Calculated properties

r2SCAN meta-GGA predicts that CaCrOTe2 [C2/m] has a shortest Cr–O bond length of 1.94 angstrom, a shortest Ca–O bond length of 2.27 angstrom and a shortest Cr–Te bond length of 2.70 angstrom.
r2SCAN meta-GGA gives tetragonal RuFeHfSc [P4mm, #99] a shortest Hf–Fe bond length of 2.75 angstrom, a shortest Hf–Ru bond length of 2.75 angstrom and a shortest Sc–Ru bond length of 2.80 angstrom.
r2SCAN meta-GGA gives monoclinic HfLa2CaP4 [P2/m, #10] a shortest Hf–P bond length of 2.70 angstrom, a shortest Ca–P bond length of 2.86 angstrom and a shortest La–P bond length of 2.92 angstrom.
r2SCAN meta-GGA predicts that ZnNiCr4S8 [F-43m] has a shortest Ni–S bond length of 2.28 angstrom, a shortest Zn–S bond length of 2.32 angstrom and a shortest Cr–S bond length of 2.40 angstrom.
r2SCAN meta-GGA gives Ba8Ag2Au [C2/m] a shortest Ba–Au bond length of 3.24 angstrom and a shortest Ba–Ag bond length of 3.36 angstrom.
r2SCAN meta-GGA gives cubic CuRhRuTa [F-43m, #216] a shortest Ru–Cu bond length of 2.64 angstrom, a shortest Ta–Rh bond length of 2.64 angstrom and a shortest Ta–Ru bond length of 2.64 angstrom.
r2SCAN meta-GGA predicts that rhombohedral Co8Nb3Hf [R3m, #160] has a smallest cobalt–cobalt separation d_min of 2.40 angstrom, a shortest Nb–Co bond length of 2.75 angstrom and a shortest Hf–Co bond length of 2.80 angstrom.
r²SCAN+rVV10 predicts that rhombohedral Y8GeTe3Se3 [R-3m, #166] has a shortest Y–Se bond length of 2.83 angstrom, a shortest Y–Ge bond length of 2.84 angstrom and a shortest Y–Te bond length of 3.06 angstrom.
r2SCAN meta-GGA predicts that hexagonal AlNi3Nb2 [P63/mmc, #194] has a smallest nickel–nickel separation d_min of 2.38 angstrom, a shortest Ni–Al bond length of 2.42 angstrom and a shortest Nb–Ni bond length of 2.80 angstrom.
r²SCAN+rVV10 predicts that BrF2 [P1] has a shortest Br–F bond length of 1.80 angstrom.
r2SCAN meta-GGA predicts that monoclinic LiAmC2N4 [P21/m, #11] has a shortest C–N bond length of 1.22 angstrom, a shortest Li–N bond length of 2.06 angstrom and a shortest Am–N bond length of 2.51 angstrom.
r2SCAN meta-GGA predicts that monoclinic NiV3P2 [Pm, #6] has a shortest Ni–P bond length of 2.20 angstrom and a shortest V–P bond length of 2.33 angstrom.